{"compound": "amorphous multicomponent oxide with In, Ga and Zn cations in a mole ratio of 3:2:1", "system": "Ga atom (bonded to 6 O; 3.81 Å from the defect) at an O vacancy holding one H (charge +1; as H on metal; the missing O was bonded to 2 In, 1 Ga and 1 Zn; nearest metals Ga at 1.8 Å, Zn at 2.1 Å, In at 2.2 Å, In at 2.5 Å and In at 3.4 Å)", "method": "r²SCAN", "remark": "not checked against measurements; a learned potential made the glass; without the cell's charged background, about 0.2 eV higher per unit of positive charge; with the core hole its sign may differ", "initial-state Ga 1s core-level binding energy shift relative to the Ga average in the defect-free film [eV]": -0.12, "change in the atom's initial-state Ga 1s binding energy on introducing the defect [eV]": 0.00}
{"compound": "amorphous Ga-Zn-O with Ga:Zn = 1:5", "system": "Ga atom (bonded to 4 O; 3.77 Å from the defect) at interstitial H (charge -1; as H on metal; nearest metals Zn at 1.5 Å, Zn at 2.0 Å, Zn at 2.7 Å, Zn at 2.8 Å and Zn at 3.0 Å)", "method": "r²SCAN", "remark": "not checked against measurements; a learned potential made the glass; usually not the lowest form at this charge; without the cell's charged background, about 0.2 eV higher per unit of positive charge; with the core hole its sign may differ", "initial-state Ga 1s core-level binding energy shift relative to the Ga average in the defect-free film [eV]": 0.16, "change in the atom's initial-state Ga 1s binding energy on introducing the defect [eV]": 0.07}
{"compound": "amorphous Ga-Zn-O with Ga:Zn = 2:1", "system": "Ga atom (bonded to 4 O; 2.88 Å from the defect) at interstitial H (charge -1; as H on metal; nearest metals Zn at 1.6 Å, Ga at 1.9 Å, Ga at 2.9 Å, Ga at 2.9 Å and Ga at 3.0 Å)", "method": "r²SCAN", "remark": "not checked against measurements; a learned potential made the glass; usually not the lowest form at this charge; without the cell's charged background, about 0.2 eV higher per unit of positive charge; with the core hole its sign may differ", "initial-state Ga 1s core-level binding energy shift relative to the Ga average in the defect-free film [eV]": 0.07, "change in the atom's initial-state Ga 1s binding energy on introducing the defect [eV]": -0.02}
{"compound": "amorphous Ga-Zn oxide (Ga:Zn = 1:1)", "system": "Ga atom (with a share of the trapped electrons; neighbours O at 1.87, 1.92 and 2.12 Å; nearest metal Ga at 2.59 Å; 4.32 Å from the defect) at interstitial H (charge -1; as a hydroxyl; nearest metals Zn at 2.2 Å, Zn at 2.4 Å, Ga at 2.5 Å, Ga at 3.0 Å and Ga at 3.0 Å)", "method": "r²SCAN", "remark": "not checked against measurements; a learned potential made the glass; metals trap two of the electrons; includes a lasting rearrangement of the glass; without the cell's charged background, about 0.2 eV higher per unit of positive charge; with the core hole its sign may differ", "initial-state Ga 1s core-level binding energy shift relative to the Ga average in the defect-free film [eV]": 0.53, "change in the atom's initial-state Ga 1s binding energy on introducing the defect [eV]": 0.17}
{"compound": "amorphous In-Ga-O with In:Ga = 1:5", "system": "Ga atom (bonded to 4 O; 3.56 Å from the defect) at an O vacancy with one H 3.0 Å away (charge -1; as H on metal; the missing O was bonded to 3 Ga; the metals nearest to the vacant site are Ga at 1.4 Å, Ga at 1.7 Å, Ga at 2.2 Å, Ga at 3.5 Å and Ga at 3.5 Å)", "method": "r²SCAN", "remark": "not checked against measurements; a learned potential made the glass; metals trap two of the electrons, and in HSE06 such forms are almost never as stable as charge +1; includes a lasting rearrangement of the glass; without the cell's charged background, about 0.2 eV higher per unit of positive charge; with the core hole its sign may differ", "initial-state Ga 1s core-level binding energy shift relative to the Ga average in the defect-free film [eV]": -0.23, "change in the atom's initial-state Ga 1s binding energy on introducing the defect [eV]": 0.00}
{"compound": "amorphous Ga-Zn-O with Ga:Zn = 5:1", "system": "Ga atom (bonded to 4 O; 3.67 Å from the defect) at an O vacancy (charge 0; the missing O was bonded to 3 Ga; nearest metals Ga at 1.6 Å, Ga at 1.7 Å, Ga at 2.3 Å, Ga at 3.2 Å and Ga at 3.3 Å)", "method": "r²SCAN", "remark": "not checked against measurements; a learned potential made the glass; includes a lasting rearrangement of the glass; with the core hole its sign may differ", "initial-state Ga 1s core-level binding energy shift relative to the Ga average in the defect-free film [eV]": -0.14, "change in the atom's initial-state Ga 1s binding energy on introducing the defect [eV]": -0.07}
{"compound": "amorphous Ga2O3", "system": "Ga atom (bonded to 5 O; to 4 O without the defect; 2.69 Å from the defect) at interstitial H (charge +1; as a hydroxyl; nearest metals Ga at 2.4 Å, Ga at 2.5 Å, Ga at 2.7 Å, Ga at 3.0 Å and Ga at 3.5 Å)", "method": "r²SCAN", "remark": "not checked against measurements; a learned potential made the glass; includes a lasting rearrangement of the glass; without the cell's charged background, about 0.2 eV higher per unit of positive charge; with the core hole its sign may differ", "initial-state Ga 1s core-level binding energy shift relative to the Ga average in the defect-free film [eV]": 0.19, "change in the atom's initial-state Ga 1s binding energy on introducing the defect [eV]": 0.07}
{"compound": "amorphous In-Ga-O with In:Ga = 1:2", "system": "Ga atom (neighbours O at 1.86, 1.93, 2.05 and 2.11 Å; H at 1.56 Å; nearest metal Ga at 3.02 Å; 1.56 Å from the defect) at an O vacancy holding one H (charge -1; as H on metal; the missing O was bonded to 1 In and 2 Ga; nearest metals Ga at 1.6 Å, In at 1.7 Å, Ga at 2.1 Å, Ga at 3.2 Å and Ga at 3.8 Å)", "method": "r²SCAN", "remark": "not checked against measurements; a learned potential made the glass; metals trap two of the electrons, and in HSE06 such forms are almost never as stable as charge +1; without the cell's charged background, about 0.2 eV higher per unit of positive charge; with the core hole its sign may differ", "initial-state Ga 1s core-level binding energy shift relative to the Ga average in the defect-free film [eV]": -0.23, "change in the atom's initial-state Ga 1s binding energy on introducing the defect [eV]": -0.14}
{"compound": "amorphous In-Ga-Zn oxide (In:Ga:Zn = 2:3:1)", "system": "Ga atom (bonded to 4 O; 3.06 Å from the defect) at an O vacancy holding two H (charge 0; as two H on metals; the missing O was bonded to 1 In, 2 Ga and 1 Zn; nearest metals Ga at 2.0 Å, Ga at 2.2 Å, In at 2.3 Å, Zn at 2.8 Å and Ga at 3.4 Å)", "method": "r²SCAN", "remark": "not checked against measurements; a learned potential made the glass; with the core hole its sign may differ", "initial-state Ga 1s core-level binding energy shift relative to the Ga average in the defect-free film [eV]": 0.00, "change in the atom's initial-state Ga 1s binding energy on introducing the defect [eV]": -0.14}
{"compound": "amorphous In-Ga-Zn oxide (In:Ga:Zn = 5:1:6)", "system": "Ga atom (bonded to 4 O; 2.57 Å from the defect) at an O vacancy (charge +2; the missing O was bonded to 3 In and 1 Ga; nearest metals In at 2.4 Å, In at 2.5 Å, Ga at 2.6 Å, In at 2.8 Å and Zn at 3.4 Å)", "method": "r²SCAN", "remark": "not checked against measurements; a learned potential made the glass; without the cell's charged background, about 0.2 eV higher per unit of positive charge; with the core hole its sign may differ", "initial-state Ga 1s core-level binding energy shift relative to the Ga average in the defect-free film [eV]": 0.21, "change in the atom's initial-state Ga 1s binding energy on introducing the defect [eV]": 0.45}
{"compound": "amorphous multicomponent oxide with In, Ga and Zn cations in a mole ratio of 2:1:3", "system": "Ga atom (bonded to 4 O; 3.73 Å from the defect) at an O vacancy (charge +2; the missing O was bonded to 2 In and 1 Zn; nearest metals In at 2.3 Å, In at 2.5 Å, Zn at 2.8 Å, Ga at 2.9 Å and Ga at 3.0 Å)", "method": "r²SCAN", "remark": "not checked against measurements; a learned potential made the glass; without the cell's charged background, about 0.2 eV higher per unit of positive charge; with the core hole its sign may differ", "initial-state Ga 1s core-level binding energy shift relative to the Ga average in the defect-free film [eV]": -0.07, "change in the atom's initial-state Ga 1s binding energy on introducing the defect [eV]": 0.06}
{"compound": "amorphous multicomponent oxide with In, Ga and Zn cations in a mole ratio of 1:3:2", "system": "Ga atom (bonded to 4 O; 3.47 Å from the defect) at an O vacancy (charge 0; the missing O was bonded to 2 In and 1 Ga; nearest metals In at 1.3 Å, In at 1.8 Å, Ga at 2.9 Å, Zn at 3.3 Å and Zn at 3.5 Å)", "method": "r²SCAN", "remark": "not checked against measurements; a learned potential made the glass; with the core hole its sign may differ", "initial-state Ga 1s core-level binding energy shift relative to the Ga average in the defect-free film [eV]": -0.24, "change in the atom's initial-state Ga 1s binding energy on introducing the defect [eV]": -0.19}
{"compound": "amorphous In-Ga-O with In:Ga = 1:1", "system": "Ga atom (bonded to 5 O; 3.04 Å from the defect) at interstitial H (charge +1; as a hydroxyl; nearest metals Ga at 2.4 Å, In at 2.6 Å, In at 2.6 Å, In at 2.7 Å and In at 2.9 Å)", "method": "r²SCAN", "remark": "not checked against measurements; a learned potential made the glass; without the cell's charged background, about 0.2 eV higher per unit of positive charge; with the core hole its sign may differ", "initial-state Ga 1s core-level binding energy shift relative to the Ga average in the defect-free film [eV]": -0.12, "change in the atom's initial-state Ga 1s binding energy on introducing the defect [eV]": 0.10}
{"compound": "a-InGaZnO4 (low density, 4.75 g/cc)", "system": "Ga atom (bonded to 5 O; 3.08 Å from the defect) at an O vacancy with one H 3.0 Å away (charge -1; as H on metal; the missing O was bonded to 2 In and 1 Zn; the metals nearest to the vacant site are In at 1.4 Å, In at 2.4 Å, Zn at 2.6 Å, Ga at 3.1 Å and In at 3.7 Å)", "method": "r²SCAN", "remark": "not checked against measurements; a learned potential made the glass; metals trap two of the electrons, and in HSE06 such forms are almost never as stable as charge +1; without the cell's charged background, about 0.2 eV higher per unit of positive charge; with the core hole its sign may differ", "initial-state Ga 1s core-level binding energy shift relative to the Ga average in the defect-free film [eV]": -0.03, "change in the atom's initial-state Ga 1s binding energy on introducing the defect [eV]": -0.17}
{"compound": "amorphous multicomponent oxide with In, Ga and Zn cations in a mole ratio of 1:4:1", "system": "Ga atom (bonded to 4 O; 3.30 Å from the defect) at interstitial H (charge +1; as a hydroxyl; nearest metals Ga at 2.4 Å, Ga at 2.4 Å, Ga at 2.8 Å, Zn at 2.9 Å and Ga at 3.0 Å)", "method": "r²SCAN", "remark": "not checked against measurements; a learned potential made the glass; without the cell's charged background, about 0.2 eV higher per unit of positive charge; with the core hole its sign may differ", "initial-state Ga 1s core-level binding energy shift relative to the Ga average in the defect-free film [eV]": 0.08, "change in the atom's initial-state Ga 1s binding energy on introducing the defect [eV]": -0.02}